Computed values

| crystal | system | theory | remark | harmonic vibrational wavenumber ν̃ [cm^-1] | harmonic band position after H → D exchange [cm^-1] |
|---|---|---|---|---|---|
| SiO2(101) (α-cristobalite, 4.9 single silanols/nm²) | band of the symmetric Mo-Cl stretch of Cl bonded to Mo (mixed with the Mo-S stretch of SH bonded to Mo; one mode per cell) at the reacting site after the step O-MoCl4* + H2S → O-MoCl3(SH)* + HCl (earlier: MoCl5 binds at O-H and loses Cl as HCl), cell area 1.6 nm² | r2SCAN+rVV10 | such values missed their lab check in r2SCAN+rVV10; the product may have lower forms | 397 | 397 |